1. amorphous indium gallium zinc oxide with an atomic ratio of In:Ga:Zn = 5:1:6, O atom (bonded to 3 In; 3.02 Å from the defect) at an O vacancy (charge +2; the missing O was bonded to 1 In and 2 Zn; nearest metals In at 2.2 Å, Zn at 2.7 Å, Zn at 2.8 Å, Zn at 2.8 Å and Zn at 3.0 Å): r2SCAN (remark: not checked against measurements; a learned potential made the glass; includes a lasting rearrangement of the glass; without the cell's charged background, about 0.2 eV higher per unit of positive charge; with the core hole its sign may differ) initial-state O 1s binding-energy shift (relative to its element's mean in the defect-free film) -0.51 eV, initial-state O 1s binding-energy shift (relative to the same atom without the defect) -0.17 eV
2. AlSb (F-43m) with O replacing 3.12% of the Sb atoms (5.4×10²⁰ cm⁻³), periodic array of neutral dopants, undoped r2SCAN+rVV10 lattice, site symmetry 3m, no SOC: LAK on r2SCAN geometries (remark: not checked against measurements; other states lie between the host-like edges) calculated gap between the doped cell's filled and empty bands (at the sampled k-points) 0.390 eV
3. reaction CO* → C* + O* on Si-terminated NbSi2(10-12) precovered with 11.7 O per nm², slab cell with a surface area of 1.53 nm²: harmonic transition-state theory on rev-vdW-DF2 (remark: this method missed its lab check on clean surfaces' barriers; the surface itself rearranges; the layer has a lower arrangement that the search missed; may include a further rebuilding of the surface) log10 of the backward rate constant in s⁻¹ (300 °C, per site at unit coverages) 3.0
4. bare monoclinic ZrO2(001), ordered monolayer of the sulfonic acid C10H5F17O3S (R-SO3H → RSO3* + H*, R = 1H,1H,2H,2H-perfluorodecyl, H* on a surface anion), 2.48 molecules per nm², 2 per cell: rev-vdW-DF2 (remark: this kind of calculation missed its lab check; such tilts were far too large; includes a rearrangement of the surface) mean tilt of the tails from the surface normal 49 degrees
5. 14.9 S/nm² adsorbed on the initially bare 4H-SiC (11-20) surface, reaction H2S(g) → S(surface) + H2(g), 1.07 nm² slab cell: RPBE//r2SCAN+rVV10 (remark: r2SCAN+rVV10 missed its lab check on metals; a rebuilt layer, which a real surface needn't reach) mean reaction energy (from zero up to this coverage) -0.22 eV
6. (101) surface of α-cristobalite SiO2 with 4.9 Q³ silanols/nm², gain peak (mostly the O-H stretch of hydrogen-bonded OH bonded to Si) in the infrared difference spectrum (after less before, reacting groups only, field normal to the surface, 20 cm-1 line width) of the step In-O-H* + HfCl4 → In-O-HfCl3* + HCl (earlier: InMe3 binds at O-H and loses Me as CH4, then H2O replaces the grafted group's Me with OH, releasing CH4 (twice)), 1.6 nm² per periodic cell: r2SCAN+rVV10 (remark: such values missed their lab check in r2SCAN+rVV10; the product may have lower forms) harmonic wavenumber 3250 cm-1
7. polar Pca2₁ phase of HfO2 with 6.25 cat.% Ca and compensating vacancies on 3.12% of O sites, in-plane cell vectors of the polar phase's (001) plane scaled by +2% biaxial strain, own orientation of lowest energy, one special quasi-random Hf30Ca2O62 cell: r2SCAN+rVV10 (remark: not checked against measurements) shortest edge of the pseudocubic cell 4.972 Å, middle edge of the pseudocubic cell 5.123 Å, longest edge of the pseudocubic cell 5.346 Å
8. alpha-aluminum oxide (R-3c, rhombohedral), Pt atom occupying an Al lattice site, net spin moment: 0 μB for charge +1, 1 μB for charge 0: DD-r2SCAN + one-dimensional multiphonon theory with HSE06 coupling (remark: from an extrapolated curve; other routes probably dominate; such values missed their lab check badly, and real capture can be far faster) direct multiphonon capture cross-section at 300 K (electron capture at charge +1) 1.1e-24 cm²
9. single Cl atom inserted into amorphous Ru70Ta30, in one cell, at the most stable site, with nearby atoms Ru 2.32, Ru 2.35, Ru 2.46, Ta 2.50, Ta 2.59, Ta 2.62 Å away, without zero-point energy: r2SCAN (remark: not checked against measurements; a learned potential made the glass) solution energy at the most stable site (per atom, from Cl2 gas) 0.88 eV
10. H diffusion along the Σ9 (221)[1-10] symmetric tilt grain boundary in bcc Mo: RPBE (remark: the same calculation in r2SCAN missed its lab check) energy of the substitutional H above the most stable state of H there 0.52 eV, energy of the interstitial H above the most stable state of H there 0.00 eV
11. the reaction CH3CCHC* → CH2CCHC* + H* on Ir(100): rev-vdW-DF2 (remark: this method missed its lab check) activation barrier from the adsorbed reactant 0.72 eV
12. clean Cu(110) single-crystal surface, ordered monolayer of the phosphonic acid C8H19O3P (R-PO(OH)2 → RPO3H* + ½ H2, R = octyl), 4.46 molecules/nm², 2 per cell: rev-vdW-DF2 (remark: this kind of calculation missed its lab check) monolayer thickness (from the uncoated surface's top atom to the molecules', not counting H) 10.6 Å